| formula | symmetry | functional | magnetic moment per atom [μ_B/atom] |
|---|---|---|---|
| Co$_{5}$Nb | Cmmm | r2SCAN meta-GGA | 1.08 |